First-principles data

With r2SCAN, we obtain for Mg on Si's site next to interstitial O in 4H-SiC (space group P63mc) (4H polytype, charge +1, Cs symmetry) an oxygen–carbon bond distance in the defect center of 1.329 Å and a total spin magnetic moment of 1 Bohr magnetons.